Calculated properties

When the sulfur-gallium pair (S_Ge–Ga_Ge) in Ge (at the measured lattice, charge 0, spin 1/2, about C3v symmetry, nucleus: Ge with 4 Ge at 2.45 Å, 7.94 Å from the atom with the most spin, mean of 6 alike) is calculated with HSE06 (remark: the cell is far too small for this state; sensitive to the k-mesh; the isotropic part lacks core polarization), the ⁷³Ge hyperfine principal value A1 (ordered by increasing magnitude) is -11.9 MHz, the intermediate-magnitude principal value of the ⁷³Ge hyperfine tensor is -12.1 MHz and the ⁷³Ge principal hyperfine coupling constant (largest in magnitude) is -12.7 MHz.